aqueous [Ge(OH)4], tetrahedral, singlet
functional: B3LYP-D4/C-PCM with no outer waters
r(O–H) for the most positive H: 0.971 Å
zero-point energy: 140.5 kJ/mol
harmonic Ge–ligand symmetric stretching frequency: 674 cm-1
coordination number of Ge: 4

gallium(III) antimonide (#216), B substituting for Ga at an intrinsic stacking fault (ISF) on (111), charge state 0
functional: HSE06 on r2SCAN geometries
remark: not checked against measurements
E_seg at the site nearest the fault plane, negative for binding: 0.027 eV
E_seg at the most stable site near the fault, negative for binding: -0.008 eV

HfO2 (Pca21), Si on Hf's site next to a vacancy of O, in its lowest form at each charge
functional: HSE06
remark: the supercell may bias an open shell's anisotropy; not checked against measurements
dΔE_f/dε for (001) in-plane biaxial strain (positive in tension), q = +1, εF = 0 at the VBM: 90 meV/%
rate of change of formation energy with axial tensile strain, stress applied along [100] only, charge +1, electron chemical potential at the valence band maximum: -37 meV/%

TiO2 (anatase, 8 f.u.) with In on 1 of the Ti sites and 1 H in interstitial positions, lowest-energy arrangement identified, unstressed, Cm, a ≤ b in the ideal anatase setting
functional: r2SCAN+rVV10
remark: not checked against measurements; includes local shifts around the defects
mean polar off-centring of titanium along the a axis: 0.020 Å
mean Ti polar displacement ⟨ub⟩: 0.000 Å
polar displacement parallel to c averaged over titanium sites: 0.010 Å
polarization estimated from nominal ionic charges: 1.1 μC cm⁻²